Calculated properties

RbLiCrO4 in P63, S substituting for O (5-fold site), 1 in 24; BLYP (remark: doubtful: it includes the strain energy of another functional's geometry); energy of substitution: 2.43 eV
merenskyite (palladium ditelluride), Ca substituting for Pd (CaPd), site fraction 1/9; r2SCAN; energy of substitution: -0.38 eV
hexagonal ScNi$_6$Ge$_4$ in P-6m2, #187, Bi substituting for Ge (BiGe) (9-fold site), site fraction 1/12; HSE06 (remark: doubtful: it includes the strain energy of another functional's geometry); energy of substitution: 2.16 eV
orthorhombic magnesium orthosilicate (Mg$_2$SiO$_4$) in Cmc2$_1$, #36, Cr substituting for Mg (CrMg) (4-fold site), site fraction 1/12; r2SCAN; energy of substitution: 2.65 eV
In5NAs3Sb in R3m, Te substituting for Sb, 1 in 4; HSE06; energy of substitution: -0.63 eV
rhombohedral MgCd$_5$S$_6$ in R3, #146, Cu substituting for Cd (CuCd) (site 3 of 3), site fraction 1/20; r2SCAN+D3(BJ); energy of substitution: 1.95 eV
Bi$_2$S$_2$Se, Br substituting for Se (BrSe) in a sheet, site fraction 1/7; rMS-RPBEl (remark: doubtful: it includes the strain energy of another functional's geometry); energy of substitution: 0.42 eV
monoclinic Ba$_2$ScP$_2$ in C2/c, #15, As substituting for P (AsP), site fraction 1/12; PBEsol; energy of substitution: 0.03 eV
hexagonal Rh$_2$Al$_5$ in P6$_3$/mmc, #194, Ti substituting for Rh (TiRh) (12-fold site), site fraction 1/8; PET-OMat-S (machine-learned potential); energy of substitution: 2.14 eV
monoclinic Yb$_3$Cu$_4$Si$_4$ in C2/m, #12, As substituting for Si (AsSi) (6-fold site), site fraction 1/12; MACE-MPA-0 (machine-learned potential); energy of substitution: -0.79 eV
LiZn2GaSe4 in I-42m, Sn substituting for Ga, 1 in 4; LDA (remark: doubtful: it includes the strain energy of another functional's geometry); energy of substitution: 1.46 eV
Pd4Ag5 in I4/mmm, Mg substituting for Ag (next to 6 Ag and 6 Pd), 1 in 15; N12 (remark: doubtful: it includes the strain energy of another functional's geometry); energy of substitution: -1.32 eV
orthorhombic AgCNS, Ge substituting for S (GeS), site fraction 1/8; PBEsol; energy of substitution: 1.93 eV
GaAl5Sb6 in R3, Sn substituting for Ga, 1 in 4; r2SCAN+D3(BJ)-ATM; energy of substitution: 1.22 eV
cubic RaHfO$_3$ in Pm-3m, #221, Sr substituting for Ra (SrRa), site fraction 1/8; HSE06 (remark: doubtful: it includes the strain energy of another functional's geometry); energy of substitution: -0.27 eV
trigonal niobium monosulfide (NbS) in P-3m1, #164, Li substituting for Nb (LiNb), site fraction 1/18; HSE06 (remark: doubtful: it includes the strain energy of another functional's geometry); energy of substitution: -1.20 eV